CoPdCaSb2 [I-4m2, No. 119], on the lattice of CaPdCoAs2 by optB88-vdW → density of states within about 0.4 eV of the Fermi level 0.668 states/eV per atom, largest spin moment on one atom 0.631 μB
NiCoFe14 [Cmmm, No. 65], +2% biaxial strain in the (001) plane, other dimensions held by DFT-PBEsol → density of states within about 0.4 eV of the Fermi level 0.891 states/eV per atom, spin polarisation near the Fermi level -3.73 %, largest spin moment on one atom 2.497 μB, mean in-plane stress, positive in tension 8.090 GPa
Ti2NbHfO8 [Cm, No. 8], +0.75% biaxial strain in the (001) plane by DFT-PBE (remark: doubtful) → density of states within about 0.4 eV of the Fermi level 0.363 states/eV per atom
MgIn [Pm-3m] by LAK → density of states within about 0.4 eV of the Fermi level 0.351 states/eV per atom
HfZrC2 [R-3m] by LAK → density of states within about 0.4 eV of the Fermi level 0.125 states/eV per atom
AlHf6SiC4 [P-6m2, No. 187], on the lattice of Ti6AlSiC4 by optB88-vdW → density of states within about 0.4 eV of the Fermi level 0.242 states/eV per atom
Ti2TaAlC2 [P63/mmc] by DFT-PBEsol → density of states within about 0.4 eV of the Fermi level 0.346 states/eV per atom
B3N2Sb [P-6m2, No. 187] by rev-vdW-DF2 (remark: doubtful) → density of states within about 0.4 eV of the Fermi level 0.160 states/eV per atom
Ti3ZrSe8 [C222, No. 21] by GFN1-xTB (tight binding) → density of states within about 0.4 eV of the Fermi level 0.961 states/eV per atom
W3VGe2Si6 [Cm, No. 8] by DFT-PBE → density of states within about 0.4 eV of the Fermi level 0.261 states/eV per atom
VLi8O6 [R-3, No. 148], +1.5% biaxial strain in the (0001) plane by PW91 (remark: doubtful: the average over energy may be far from the value at the Fermi level itself, and can even change the other way) → density of states within about 0.4 eV of the Fermi level 0.241 states/eV per atom
MoW3S2Te6 [Pm, No. 6], at 2 GPa by DFT (LDA) → density of states within about 0.4 eV of the Fermi level 0.326 states/eV per atom
Fe2GeC4 [Fd-3m, No. 227] by DFT-PBEsol → density of states within about 0.4 eV of the Fermi level 0.595 states/eV per atom, spin polarisation near the Fermi level -6.96 %, largest spin moment on one atom 1.401 μB
Si [Pm-3m] by DFT-PBEsol → density of states within about 0.4 eV of the Fermi level 0.434 states/eV per atom, highest zone-centre vibration of the computed cell 265.0 cm⁻¹
Ti4V3N7 [C2/m], -1% uniaxial strain along [100] by DFT (LDA) → density of states within about 0.4 eV of the Fermi level 0.481 states/eV per atom, energy relative to the unstrained cell 1.093 meV/atom, uniaxial stress, positive in tension -4.295 GPa
MoTiS5 [Pmn21, No. 31], at 1 GPa by RPBE (remark: doubtful: the cell's symmetry or starting geometry may have kept it from a lower structure) → density of states within about 0.4 eV of the Fermi level 0.471 states/eV per atom
Sn3Si3C4Ge2 [Cm, No. 8], +2% biaxial strain in the (001) plane by DFT-PBE → density of states within about 0.4 eV of the Fermi level 0.117 states/eV per atom
Pd2Pt3Fe [Pmmm, No. 47] by DFT-PBEsol (remark: doubtful: the average over energy may be far from the value at the Fermi level itself, and can even change the other way) → density of states within about 0.4 eV of the Fermi level 1.195 states/eV per atom, spin polarisation near the Fermi level -11.94 %
fcc Cu by DFT (LDA) → density of states within about 0.4 eV of the Fermi level 0.292 states/eV per atom, shear modulus (Hill average) 61.84 GPa, Young's modulus (Hill average) 168.1 GPa, highest zone-centre vibration of the computed cell 294.6 cm⁻¹, Poisson's ratio (Hill average) 0.359, longitudinal speed of sound in a polycrystal 5.365 km/s; vs experiment: shear modulus 45 GPa (291 K), Young's modulus 123 GPa (fcc), Poisson's ratio 0.35 (annealed), longitudinal speed of sound 5010 m/s (298 K, rolled)
CuAl2-type CrSb2 [I4/mcm, No. 140], spins alternating (001) planes by MS2 → density of states within about 0.4 eV of the Fermi level 0.734 states/eV per atom, largest spin moment on one atom 3.387 μB; vs experiment: CrSb2 (phase not stated): ordered moment 1.94 μB (for Cr, 4 K, neutron diffraction)
MnCoFe2 [P4/mmm, No. 123] by DFT-PBEsol (remark: doubtful) → density of states within about 0.4 eV of the Fermi level 1.357 states/eV per atom, spin polarisation near the Fermi level -8.67 %, largest spin moment on one atom 2.211 μB
Cu8Ag6PtNi [Pm, No. 6], +1.2% biaxial strain in the (010) plane by DFT-PBEsol → density of states within about 0.4 eV of the Fermi level 0.400 states/eV per atom, mean in-plane stress, positive in tension 2.879 GPa
Pd3Co5Si2Ge2 [Pmm2, No. 25], at 3 GPa by DFT-PBE → density of states within about 0.4 eV of the Fermi level 0.774 states/eV per atom, spin polarisation near the Fermi level -17.60 %, largest spin moment on one atom 0.623 μB
InLiTe2 [Imma, No. 74] by DFT (r2SCAN) (remark: doubtful) → density of states within about 0.4 eV of the Fermi level 0.286 states/eV per atom